We ran r²SCAN on the (311) face of barium hexaboride (BaB6) (space group Pm-3m) (film thickness 5.1 Å) and found that its ionization energy is 3.0 eV.